DFT results

| formula | symmetry | method | remark | ΔE_mix vs. P-4m2 Rh3P2 and P-4m2 Rh3As2 [meV per atom] |
|---|---|---|---|---|
| Rh3AsP | #24 | SCAN | doubtful: it includes the strain energy of another functional's geometry | 2.129 |